Compound & Symmetry & System & Method & Remark & Result \\
\hline
Li$_{6}$S$_{2}$Se & I4/mmm & - & HSE06 & - & mean atomic volume 16.0 Å³/atom \\
TaVGe (tantalum vanadium germanide) & P4/nmm & - & r2SCAN+D3(BJ) & - & density of states within about 0.4 eV of the Fermi energy 0.535 states/eV per atom \\
Hg4Zn3Se2Te5 & R3m & +1.6% biaxial strain in the (11-20) plane & Stillinger-Weber (force field) & - & mean atomic volume 30.0 Å³/atom \\
Cs2KMoCl6 & Fm-3m & - & r2SCAN & without LO-TO splitting & maximum zone-center phonon frequency (no LO-TO splitting) 310 1/cm \\
RbInO$_{2}$ (rubidium indium oxide) & R$\bar{3}$m & - & PBEsol & - & calculated energy band gap 2.13 eV \\
intermetallic YLaRu$_{2}$Sn$_{2}$ & P4mm & - & r2SCAN & - & enthalpy of formation -0.61 eV per atom \\
SnHg$_{2}$Se$_{2}$Te & Imm2 & - & r2SCAN & doubtful: it relaxed to a cell whose proportions differ from the given one's by over 8% & enthalpy of formation -0.19 eV per atom \\
SrSnSSe & Pmm2 & - & PBEsol & - & lowest zone-centre optic mode frequency (negative when imaginary) 36.66 1/cm \\
intermetallic Sr$_{2}$MgAlIn$_{2}$ & Cm & - & r2SCAN & - & ρ$_{calc}$ 4.368 g/cm³; average nearest-neighbor distance 3.052 angstrom; lattice constant a 11.74 angstrom; cell length b 4.953 angstrom; unit-cell edge length c 8.156 angstrom; ∠(a, c) of the conventional cell 133.0 deg \\
InAl$_{4}$P$_{3}$As$_{2}$ & Imm2 & -1.2% biaxial strain in the (001) plane & SevenNet-l3i5 (machine-learned potential) & - & mean atomic volume 22.7 Å³/atom \\
CuGeAsTe & R3m & - & PET-MAD-S 1.6 (machine-learned potential) & - & enthalpy of formation -0.05 eV per atom \\
In$_{2}$AlGaB$_{2}$N$_{6}$ & P1 & at 3 GPa & r2SCAN & - & lowest zone-centre optic mode frequency (negative when imaginary) 118.0 1/cm; mean electronic dielectric constant ε$_{∞}$ 5.378; polarization-averaged long-wavelength refractive index 2.319 \\
SnGeSi$_{4}$ & P3m1 & +1.6% uniaxial strain along [0001] & PET-MAD-S 1.6 (machine-learned potential) & - & mean atomic volume 23.1 Å³/atom \\
Al$_{3}$B$_{3}$As$_{4}$Sb$_{2}$ & P3m1 & +1.5% biaxial strain in the (0001) plane & r2SCAN & - & mean atomic volume 20.5 Å³/atom \\
B2 CoAl & Pm-3m & - & rSCAN & - & mean atomic volume 11.3 Å³/atom \\
intermetallic BaMn$_{2}$Bi$_{2}$ & P$\bar{3}$m1 & - & SevenNet-0 (machine-learned potential) & not the ground state & mean atomic volume 32.5 Å³/atom \\